First-principles data

hybrid DFT (HSE06) gives Tl2TeCl6 [Fm-3m] a density of states effective mass for electrons mde with the HSE06 hybrid functional of 1.58 m₀, an electron Fermi-surface complexity factor calculated with the HSE06 hybrid functional of 4.2, an effective mass m* of electrons along the axis of smallest mass from the HSE06 hybrid functional of 0.61 m₀, a maximum eigenvalue of the electron effective mass tensor at the HSE06 level of 0.61 m₀, a smallest HSE06 direct gap between the first and second conduction bands near the band edge of 0.69 eV and an assured electron complexity factor (HSE06) of 4.2.
HSE06 with spin-orbit coupling where it matters, at 300 K gives BaCa2MgCd5AsP5 [Cm] (carriers: electrons) a density of states effective mass for electrons mde with the HSE06 hybrid functional of 0.13 m₀.
HSE06 with spin-orbit coupling where it matters, at 300 K gives CaTe [P63/mmc] a density of states effective mass for electrons mde with the HSE06 hybrid functional of 1.11 m₀.
HSE06 with spin-orbit coupling where it matters, at 300 K predicts that As2Se3 [C2/m] (carriers: electrons) has a density of states effective mass for electrons mde with the HSE06 hybrid functional of 0.65 m₀.
HSE06 with spin-orbit coupling where it matters, at 300 K predicts that YCuZn2Te4 [R3m] has a density of states effective mass for electrons mde with the HSE06 hybrid functional of 1.37 m₀.
HSE06 with spin-orbit coupling where it matters, at 300 K gives SiBAs [Imm2] a density of states effective mass for electrons mde with the HSE06 hybrid functional of 1.18 m₀.
HSE06 with spin-orbit coupling where it matters, at 300 K gives GaAlSi2As2 [P3m1] a density of states effective mass for electrons mde with the HSE06 hybrid functional of 2.19 m₀.
HSE06 with spin-orbit coupling where it matters, at 300 K gives the molybdenum selenide MoSe2 [P-6m2] (carriers: electrons) a density of states effective mass for electrons mde with the HSE06 hybrid functional of 2.28 m₀.
hybrid DFT (HSE06) predicts that PtSnTe2Cl2 [R-3m] has a density of states effective mass for electrons mde with the HSE06 hybrid functional of 2.12 m₀, an electron Fermi-surface complexity factor calculated with the HSE06 hybrid functional of 9.6, an effective mass m* of electrons along the axis of smallest mass from the HSE06 hybrid functional of 0.37 m₀, a maximum eigenvalue of the electron effective mass tensor at the HSE06 level of 1.08 m₀, a smallest HSE06 direct gap between the first and second conduction bands near the band edge of 0.60 eV and an assured electron complexity factor (HSE06) of 6.4.
HSE06 with spin-orbit coupling where it matters, at 300 K gives the indium zirconium sulfide In2ZrS5 [P-3m1] a density of states effective mass for electrons mde with the HSE06 hybrid functional of 1.89 m₀.
HSE06 with spin-orbit coupling where it matters, at 300 K predicts that SbTeI [C2/m] (carriers: electrons) has a density of states effective mass for electrons mde with the HSE06 hybrid functional of 0.57 m₀.
HSE06 with spin-orbit coupling where it matters, at 300 K predicts that orthorhombic Sb2Se3 [Pnma] (carriers: electrons) has a density of states effective mass for electrons mde with the HSE06 hybrid functional of 0.97 m₀.